Computed values

PBE gives tetragonal tungsten disilicide (100) (film thickness 9.7 Å) a work function of 4.9 eV. In the lab, WSi2 (I4/mmm) shows a work function of 4.7 eV (300 K). LDA+SOC predicts that bcc indium (001) (film thickness 7.4 Å) (remark: doubtful) has an average DOS within approximately ±0.2 eV of the Fermi level of 0.357 states/eV per atom. PBEsol predicts that Mn3Co in Pm-3m, no. 221 (remark: doubtful) has a calculated band-gap energy of 0.0 eV. LAK gives hydrogen at the oxygen position (H_O) in β-cristobalite silica in I-42d, no. 122 (1-in-16 replacement) a total spin magnetic moment of the cell of 1 μB and a largest local spin magnetic moment μ_spin of 0.209 μB. r2SCAN predicts that WGeSi in Cm has a formation energy per atom of -0.1 eV atom⁻¹. PBE gives Zr2Ti2NbN5 (010) in Immm, no. 71 (film thickness 4.4 Å) (remark: doubtful: it includes the strain energy of another functional's geometry) a surface formation energy of 1.2 J m-2. PBE gives the (10-11) surface of Mn4Cu in R-3m (6.4 Å film) (remark: doubtful) a work function of 4.2 eV. revPBE predicts that FePdB2 in Pmn2_1, no. 31 (remark: doubtful: the gap is so narrow that the bands may be crossed or inverted) has a calculated band-gap energy of 0.1 eV. r2SCAN predicts that Ge2N2O (110) in Cmc2_1, no. 36 (film thickness 4.9 Å) has a calculated band-gap energy of 2.4 eV. PBE gives S substituting for N (next to 1 Hf, 4 Ti and 1 Zr) in Hf2ZrTi3N6 in P2/m (16.7% S) a lattice parameter a of 5.644 Å, a unit cell dimension b of 3.178 Å, a unit-cell edge length c of 7.879 Å, an average of the 6 shortest interatomic distances from the doping site of 2.496 Å and a lattice volume change on a per-atom basis of 8.487 %. r2SCAN gives the (110) surface of InN in F-43m (7.1 Å film) a calculated band-gap energy of 0.8 eV. Experimentally, bulk InN (zincblende, F-43m) has a band gap of 0.61 eV (direct). PBEsol predicts that SrLaPd4As4 (010) in C2/m, no. 12 (film thickness 8.6 Å) has an average DOS within approximately ±0.2 eV of the Fermi level of 0.453 states/eV per atom. PBE gives HfZr2CrN4 in R3m, no. 160 an average DOS within approximately ±0.4 eV of the Fermi level of 0.294 states/eV per atom, an electron spin polarization in an energy window around E_F of -24.00 % and a largest local spin magnetic moment μ_spin of 2.121 μB. PBEsol gives Sc2Zn2InGaO8 in Cm an arithmetic mean of the Voigt and Reuss shear moduli of 47.37 GPa, a VRH Young's modulus of 129.3 GPa, a highest zone-center phonon frequency of the computed cell of 719.2 cm^-1 and an E_mix (ref. ScZnInO4 and ScZnGaO4, both R3m) of -4.227 meV per atom. LDA predicts that a (001)-oriented surface of CuS (copper(II) sulfide) in Cmcm, no. 63 (film thickness 21.1 Å) has a work function of 4.0 eV. r²SCAN+rVV10 gives a neutral nitrogen monovacancy (V_N) (next to 2 In, 1 Sc and 3 Y) in Y2ScInN4 in I-4m2, no. 119 (supercell size: 32 atoms, reference: pure elements) (remark: doubtful: it includes the strain energy of another functional's geometry) a defect formation energy of 2.8 eV.